{"formula": "tetragonal SnGe", "sg": "No. 119", "xc": "LAK", "DOS within ~0.2 eV of E_F [states/eV per atom]": 0.424}
{"formula": "orthorhombic B₃NP₂", "sg": "No. 44", "case": "(100)-plane biaxial strain: +3%, cell clamped out of plane", "xc": "HSE06@PBE", "computed bandgap energy [eV]": 1.41}
{"formula": "BiPS₃", "case": "atomically thin sheet", "xc": "PBE", "ionization potential [eV]": 5.94}
{"formula": "rhombohedral GaAlYLaO₆", "sg": "No. 146", "case": "(0001) plane strained biaxially by -1.5%", "xc": "PBE0@PBE", "computed bandgap energy [eV]": 7.29}
{"formula": "trigonal Au₃CsO₂", "sg": "No. 164", "case": "(101̄0) plane strained biaxially by -0.75%", "xc": "vdW-DF-cx", "remark": "doubtful: it relaxed to a cell whose proportions differ from the given one's by over 8%", "m_h* (harmonic average over directions) [m_0]": 0.444, "strain energy per atom [meV/atom]": 0.316, "avg. in-plane stress (+ = tension) [GPa]": -0.317}
{"formula": "monoclinic Lu₂La₂N₃F₃", "sg": "No. 6", "xc": "r2SCAN", "atomic volume [Å3/atom]": 15.8}
{"formula": "Mo₂S₃Se", "case": "atomically thin sheet, ε = +1.5% along the shortest lattice translation, zero transverse strain", "xc": "PBE", "remark": "doubtful", "E_vac − E_CBM [eV]": 4.05}
{"formula": "cubic NiNa₂F₆", "sg": "No. 225", "xc": "vdW-DF-cx", "computed min. direct gap [eV]": 1.417}
{"formula": "rhombohedral InBSb₂", "sg": "No. 160", "xc": "LDA (VWN)", "DOS within ~0.2 eV of E_F [states/eV per atom]": 0.211, "mean magnitude of the group velocity on the Fermi surface [10⁵ m/s]": 4.624}
{"formula": "tetragonal Sn₂LaNaO₆", "sg": "No. 123", "xc": "PBEsol", "effective mass of electrons [m_0]": 0.22}
{"formula": "tetragonal AlGaIn₂Sb₄", "sg": "No. 115", "case": "(001) plane strained biaxially by -1.2%", "xc": "PBE0@PBE", "computed min. direct gap [eV]": 1.477}
{"formula": "TiAl2", "sg": "Fm-3m", "case": "on the lattice of PtAl2", "xc": "PBEsol", "DOS within ~0.2 eV of E_F [states/eV per atom]": 0.559, "mean magnitude of the group velocity on the Fermi surface [10⁵ m/s]": 4.654}
{"formula": "rock-salt cadmium sulfide", "xc": "PBEsol", "polycrystalline longitudinal sound velocity [km/s]": 4.712, "isotropic aggregate V_S [km/s]": 2.501, "Debye temperature (elastic) [K]": 307.6, "experiment": "CdS (P63mc): longitudinal speed of sound 4.47 km/s; CdS (hexagonal, class 6mm, P63mc): transverse speed of sound 1800 m/s (piezoelectrically stiffened shear mode v4D); CdS (wurtzite, P63mc): Debye temperature 219 K (0 K)"}
{"formula": "half-Heusler yttrium platinum bismuthide", "case": "ε_[001] = +1.6%, uniaxial", "xc": "LDA", "frequency of the lowest Γ-point optical mode (negative values denote imaginary frequencies) [cm⁻¹]": 121.9}
{"formula": "Hf2NbTi3C6", "sg": "C2/m", "case": "-2.4% biaxial strain in the (001) plane", "xc": "MACE-MPA-0 (machine-learned potential)", "strain energy per atom [meV/atom]": 26.50, "avg. in-plane stress (+ = tension) [GPa]": -16.57}
{"formula": "monoclinic BiSbTe₃", "sg": "No. 9", "xc": "SevenNet-l3i5 (machine-learned potential)", "shear modulus (VRH average) [GPa]": 5.25, "Young's modulus E in the Hill approximation [GPa]": 14.16, "ν_VRH": 0.350, "polycrystalline longitudinal sound velocity [km/s]": 1.847, "isotropic aggregate V_S [km/s]": 0.888, "Debye temperature (elastic) [K]": 90.33}